Computed values

ωB97X-D3(BJ) run on first-order saddle point along the gas-phase abstraction path from RhH(CO)4 + CH3 to Rh(CO)4 + CH4, reaction path with spin multiplicity 2 finished: r(Rh–H) for the bond being broken = 1.59 Å, Mayer bond order of the scissile rhodium–hydrogen bond = 0.70, r(C–H) for the bond being formed = 2.06 Å, MBO(C···H) for the bond being formed = 0.14
ωB97X-D3(BJ) run on gaseous RhHF2⁻, doublet, anion of: difluorohydridorhodium finished: distance between Rh and H = 1.520 Å, Rh–F interatomic distance (central atom to ligand) = 1.959 Å, angle subtended at Rh by two F atoms = 171 °, bond angle ∠(F–Rh–H) = 94 °
ωB97X-D3(BJ) run on gaseous RhH(PF3)⁻, doublet, anion of: hydrido(trifluorophosphine)rhodium finished: distance between Rh and H = 1.745 Å, distance between Rh and P = 2.084 Å, bond angle ∠(H–Rh–P) = 180 °
ωB97X-D3(BJ) run on RhH(CO)4 + Si2H6 → Rh(SiH3)(CO)4 + SiH4 (silylation, gas phase) finished: internuclear separation of the reacting Rh–H bond in the first reactant = 1.58 Å, Mayer bond order (MBO) of the reactive Rh–H bond in the first reactant = 0.78, Hirshfeld charge of Rh in the first reactant = 0.16 e, silicon-silicon internuclear separation in the reacting bond of the second reactant = 2.33 Å, Si-Si Mayer bond order (reacting bond, second reactant) = 0.95, q_Hirshfeld(Si) at the reaction site in reactant 2 = 0.2 e
ωB97X-D3(BJ) run on the gas-phase ligand exchange Rh(CH2CHCH2)3 + Si2H6 → RhH(CH2CHCH2)2 + CH2CHCH2SiH2SiH3 finished: newly formed Rh–H bond distance in product 1 = 1.52 Å, Mayer bond order of the new Rh-H bond in the first product = 0.86, q_Hirshfeld(Rh) in product 1 = 0.29 e, d(Si–C) of the new bond in the second product = 1.89 Å, Mayer's bond order for the new silicon-carbon bond in the second-listed product = 1.04, q_Hirshfeld(Si) at the reaction site in the second product = 0.23 e
ωB97X-D3(BJ) run on gaseous RhH2Cl, name: chlorodihydridorhodium (remark: a species has a lower, rearranged form) finished: Rh–H interatomic distance (central atom to ligand) = 1.498 Å, distance between Rh and Cl = 2.177 Å, bond angle ∠(Cl–Rh–H) = 94 °, angle subtended at Rh by two H atoms = 82 °
ωB97X-D3(BJ) run on gas-phase ligand exchange Rh(acac)(cod) + AlH3 → RhH(cod) + AlH2(acac), acac: acetylacetonate, cod: 1,5-cyclooctadiene finished: newly formed Rh–H bond distance in product 1 = 1.59 Å, Mayer bond order of the new Rh-H bond in the first product = 0.89, q_Hirshfeld(Rh) in product 1 = 0.26 e, d(Al–O) of the new bond in the second product = 1.84 Å, Mayer's bond order for the new aluminum-oxygen bond in the second-listed product = 1.38, Hirshfeld charge at the Al center of the second product = 0.41 e
ωB97X-D3(BJ) run on RhH(CO)4 + SiH2 → Rh(SiH3)(CO)4 (insertion, gas phase) finished: internuclear separation of the reacting Rh–H bond in the first reactant = 1.58 Å, Mayer bond order (MBO) of the reactive Rh–H bond in the first reactant = 0.78, Hirshfeld charge of Rh in the first reactant = 0.16 e
ωB97X-D3(BJ) run on gas-phase ligand exchange Rh(hfac)(CO)2 + AlH3 → RhH(CO)2 + AlH2(hfac), hfac: hexafluoroacetylacetonate finished: newly formed Rh–H bond distance in product 1 = 1.52 Å, Mayer bond order of the new Rh-H bond in the first product = 0.92, q_Hirshfeld(Rh) in product 1 = 0.08 e, d(Al–O) of the new bond in the second product = 1.87 Å, Mayer's bond order for the new aluminum-oxygen bond in the second-listed product = 1.28, Hirshfeld charge at the Al center of the second product = 0.45 e